DFT results

1. baddeleyite-type HfO2, As substituting for O, charge 0, spin 1/2, on the O site with 3 Hf at a mean 2.08 Å, about C1 symmetry, nucleus: Hf with 6 O at 2.06 to 2.28 Å and 1 As at 2.50 Å, 2.5 Å from the atom with the most spin: r2SCAN on HSE06 geometries (remark: this charge is never the stable one; the isotropic part lacks core polarization) ¹⁷⁷Hf isotropic hyperfine parameter a_iso 87.0 MHz, axial part (A∥ − A_iso)/2 of the ¹⁷⁷Hf hyperfine tensor 8.14 MHz